Within r2SCAN, Co2MnAs in Cmcm is found to have a largest local moment of 3.64 μ_B, a saturation magnetization of 1.68 T, a Fermi-level spin polarization magnitude of 2 % and an energetic preference for ferromagnetism over the lowest-lying alternative ordering of 14 meV per magnetic atom.